Task: estimate the vdW-DF2 result for hexagonal Cu1 Sb3 Sr2 Zn2 [P6₃/mmc] (at 0.5 GPa).
Answer: V/N 29.7 A^3/atom

Task: estimate the PBEsol result for tetragonal Ag1 Se2 Y1 [P4̄2₁m].
Answer: V/N 23.5 A^3/atom

Task: estimate the vdW-DF3-opt2 result for tetragonal Co1 Sn2 [I4/mcm] (-0.75% uniaxial strain along [001]).
Answer: calculated energy gap 0.00 eV

Task: estimate the HSE06+BSE result for triclinic C₂H₈FNOGe [P1̄] (at 4.5 GPa).
Answer: binding energy Eb of the lowest-energy direct exciton 1.473 eV, lowest bright exciton energy 4.797 eV and 589 nm refractive index with excitonic contributions included 1.784

Q: What does PET-MAD-S 1.6 (machine-learned potential) give for AlB5N6 [P3m1] (-1.2% biaxial strain in the (10-10) plane)?
A: The V/N is 6.5 A^3/atom.

Task: estimate the HSE06 result for monoclinic Fe2 Mn7 O6 [C2/m] (remark: doubtful: the run may have ended in a false, metastable or unconverged electronic or spin state).
Answer: V/N 12.3 A^3/atom

Task: estimate the HSE06+BSE result for rhombohedral Bi2 Ca1 O6 Ti1 [R3] (at 4 GPa).
Answer: binding energy Eb of the lowest-energy direct exciton 0.476 eV, lowest bright exciton energy 3.772 eV and 589 nm refractive index with excitonic contributions included 2.642

Q: What does optB86b-vdW give for tetragonal Ba1 O6 Sr1 Ta2 [P4/mmm] (remark: doubtful: it includes the strain energy of another functional's geometry)?
A: The formation energy from the elements is -3.14 eV per atom.

Q: What does r²SCAN+rVV10 give for rhombohedral C₆H₁₈Cr₂N₁₂ [R3̄]?
A: The max. atomic spin moment ms is 2.697 Bohr magnetons.

When Nb (Im-3m) is measured, the transverse speed of sound is 2.1 km/s (polycrystal, 293 K). When Nb (bcc, Im-3m) is measured, the Debye temperature is 275 K (calorimetric, approximate).
Q: What does PBEsol give for Nb [Fd-3m]?
A: The transverse sound velocity vt of the polycrystalline aggregate is 2.409 km s⁻¹ and the Debye temperature ΘD from the average sound velocity is 307.5 K.

Task: estimate the AM05 result for TaTi3Si4C8 [R3m].
Answer: electronic DOS in a window of about ±0.4 eV centered on the Fermi energy 0.177 states/eV per atom

Q: What does r²SCAN-L give for rhombohedral Al3 As6 P1 Sb4 [R3m]?
A: The electronic DOS in a window of about ±0.4 eV centered on the Fermi energy is 0.129 states/eV per atom.

Task: estimate the r²SCAN+rVV10 result for Mn3AlB4 [Pmmm] (remark: doubtful).
Answer: V/N 8.9 A^3/atom

Q: What does rev-vdW-DF2 give for triclinic As1 F4 [P1]?
A: The electron effective mass is 1.58 m_0.

Task: estimate the evGW@r²SCAN result for rhombohedral Cl3 Rb1 [R3̄m].
Answer: calculated smallest valence-to-conduction band gap at the same k-point 7.503 eV

Task: estimate the LDA result for Cs2NiF4 [I4/mmm].
Answer: net magnetization 0.00 μB per atom

Q: What does PET-OMAD-S (machine-learned potential) give for trigonal Mg1 Se3 Sr2 [P3̄m1]?
A: The formation energy from the elements is -1.77 eV per atom.

Q: What does r2SCAN give for tetragonal S1 Sb1 U1 [I4/mmm]?
A: The electronic DOS in a window of about ±0.2 eV centered on the Fermi energy is 1.033 states/eV per atom, the spin polarization ratio near the Fermi energy is 71.30 % and the max. atomic spin moment ms is 2.553 Bohr magnetons.

Task: estimate the PBEsol result for rhombohedral Co1 Cu2 Ga1 Sc4 [R3̄m].
Answer: electronic DOS in a window of about ±0.2 eV centered on the Fermi energy 0.623 states/eV per atom, polycrystalline shear modulus in the Voigt-Reuss-Hill approximation 45.76 GPa, E_Hill 119.5 GPa, c11 164.7 GPa, c12 82.94 GPa and c13 59.42 GPa

Task: estimate the HSE06 result for rhombohedral Ca4 Ge1 Ni4 Si3 [R3].
Answer: calculated energy gap 0.00 eV

Task: estimate the r2SCAN result for orthorhombic Pd1 Si2 Ti1 [Pmmm].
Answer: calculated energy gap 0.00 eV

Q: What does r2SCAN give for monoclinic Sb1 Ta5 [P2/m]?
A: The formation energy from the elements is -0.06 eV per atom.

Task: estimate the MACE-MPA-0 (machine-learned potential) result for Ti3Ta3C4 [P3m1].
Answer: lowest ω_opt(Γ) (< 0 if imaginary) -61.04 cm⁻¹

Q: What does PBEsol give for tetragonal Co1 Fe1 Sn4 [I422]?
A: The net magnetization is 0.14 μB per atom.